First-principles data

compound & system & method & remark & desorption energy of the gas-phase product [eV] \\
\hline
α-cristobalite SiO2(101) with 4.9 single silanols per nm² & reaction O-AlMe2* + H2 → O-AlHMe* + CH4 (co-reactant's ligand exchange; following O-H* + AlMe3 → O-AlMe2* + CH4; the grafted Al is bonded to one O and one OH of the surface), 1.63 nm² cell & HSE06-D3(BJ)//r²SCAN+rVV10 with a CCSD(T) cluster correction & not checked against measurements; includes a rearrangement after desorption & -0.53 \\